Simulation summary

According to r²SCAN, MgCrN2 (space group R-3m) has a density ρ of 4.71 g/cm^3, an energy above the convex hull of competing phases of 32 meV per atom and a cohesion energy of 4.53 eV/atom.
According to r2SCAN+rVV10, Ga3AlSb4 (space group P-43m) has a density ρ of 5.24 g/cm^3, an energy above the convex hull of competing phases of 2 meV per atom and a cohesion energy of 3.21 eV/atom.